HLE17 predicts that In$_5$N$_2$PSbAs in No. 8 has a density of states within about 0.2 eV of the Fermi energy of 0.107 states/eV per atom.
GGA-PBEsol gives InGa5BAs7 in R3m (-1.5% uniaxial strain along [0001]) an elastic strain energy of 2.218 meV per atom and a σ (uniaxial, tension positive) of -2.136 GPa.
GGA-PBEsol predicts that Na$_2$SiSeO$_6$ in No. 146 ((11-20) in-plane biaxial strain of +0.75%) has a lowest zone-centre optic mode frequency (negative when imaginary) of 190.5 cm⁻¹, an ε$_∞$ (isotropic average) of 3.310 and a zero-frequency electronic refractive index (directional average) of 1.819.
optB86b-vdW gives HfPdGeSi in No. 31 a density of states within about 0.2 eV of the Fermi energy of 0.389 states/eV per atom.
r²SCAN gives MgCu$_3$ in No. 139 a ρ of 6.905 g cm⁻³, an avg. NN distance r$_{NN}$ of 2.628 angstrom, a lattice constant a of 3.744 angstrom, a unit-cell edge length c of 7.376 angstrom and a mean distance between the copper site and the 12 closest atoms of 2.634 angstrom.
GGA-PBEsol predicts that VNb$_2$ in No. 139 (using the VMo$_2$ cell parameters) has a density of states within about 0.2 eV of the Fermi energy of 1.332 states/eV per atom and an average Fermi velocity of 4.507 10⁵ m/s.
HSE gives InTaO4 in C2/m (+1.5% uniaxial strain along [010]) a theoretical E$_g$ of 5.18 eV.
GGA-PBEsol predicts that HfMo$_3$CN$_3$ in No. 38 has a density of states within about 0.2 eV of the Fermi energy of 0.550 states/eV per atom.
r²SCAN gives Na$_3$Ag$_2$AuF$_6$ in No. 12 ((001) in-plane biaxial strain of +0.8%) a lowest zone-centre optic mode frequency (negative when imaginary) of 38.45 cm⁻¹, an ε$_∞$ (isotropic average) of 3.175 and a zero-frequency electronic refractive index (directional average) of 1.782.
r²SCAN+SOC predicts that Cd$_4$SnTe$_5$ in No. 71 (remark: doubtful: it includes the strain energy of another functional's geometry) has a formation enthalpy of -0.38 eV per atom.
r²SCAN gives CoGe$_2$ in No. 225 a density of states within about 0.4 eV of the Fermi energy of 0.503 states/eV per atom and a maximum phonon frequency at Γ (simulation cell) of 244.1 cm⁻¹.
GGA-PBEsol predicts that Ga4AlNSb4 in R3m has a lowest zone-centre optic mode frequency (negative when imaginary) of -75.77 cm⁻¹.
GGA-PBEsol gives Ti$_2$RuAl in No. 71 (remark: without LO-TO splitting) a highest-frequency Γ mode without LO–TO splitting of 327 cm⁻¹.
rMS-RPBEl predicts that Hf$_2$ZrGa$_3$Al$_6$ in No. 69 (at 4 GPa) has a density of states within about 0.4 eV of the Fermi energy of 0.306 states/eV per atom.
r²SCAN predicts that Ru2Al3 in I4/mmm (+2.25% shear strain between [100] and [001]) has a theoretical E$_g$ of 0.00 eV.
GGA-PBEsol gives AcTlSe$_2$ in No. 166 a C$_{13}$ of 28.17 GPa, a C$_{33}$ of 48.39 GPa, a C$_{44}$ of 24.17 GPa, a polycrystalline Poisson's ratio ν (Hill average) of 0.286, an aggregate compressional wave velocity V$_P$ of 2.913 km/s and a polycrystalline shear wave velocity of 1.595 km/s.